DFT results

Compound; Symmetry; Theory; Worst-axis resistivity scaling figure of merit ρ_0 × λ [×10⁻¹⁶ Ω m²]
Mg3Zn5Ga6; No. 59; r2SCAN; 18.6
MgCuZn; No. 74; r2SCAN; 13.4